In3AsSb2 [P3m1] by r²SCAN → bulk modulus 47 GPa
Sr₂Li₂HfSe₅ [C2/m, #12] by r²SCAN → bulk modulus 43 GPa